1. SrV₂O₂F₈ [C2/m, no. 12]: r²SCAN+rVV10 Bader partial charge averaged over Sr sites 1.78 e, Bader partial charge averaged over V sites 2.44 e, Bader partial charge averaged over O sites -0.63 e, Bader partial charge averaged over F sites -0.67 e
2. Li9Ge4 [Cmcm]: DFT (r2SCAN) ε2 at 3 eV excluding the intraband (Drude) term 10, ε2 at 5 eV excluding the intraband (Drude) term 7.4
3. Mg2Ag7Zn2 [Imm2]: DFT (r2SCAN) E_f -0.04 eV per atom
4. ScRhAu₂ [I4/mmm, no. 139]: DFT (r2SCAN) elastic stiffness constant C11 227 GPa, elastic stiffness constant C12 149 GPa, elastic stiffness constant C13 127 GPa, elastic stiffness constant C33 217 GPa, elastic stiffness constant C44 81.0 GPa, elastic stiffness constant C66 94.5 GPa
5. FrLi₂At₃ [Cmcm, no. 63]: r²SCAN+rVV10 convex hull distance ΔE_hull 0.0 meV atom⁻¹, crystal density 5.83 g/cm³, ΔHf (incl. SOC) -1.172 eV per atom
6. MnPd2Te3 [P21/m]: r²SCAN+rVV10 E_f -0.31 eV per atom
7. GeP₂Se₆ [R3, no. 146]: r²SCAN+rVV10 bulk modulus 24 GPa
8. Rb2Zn2OS2 [C2/m]: DFT (r2SCAN) mean Rb Bader volume 25.9 Å^3, mean Zn Bader volume 12.6 Å^3, mean O Bader volume 16.1 Å^3, mean S Bader volume 30.5 Å^3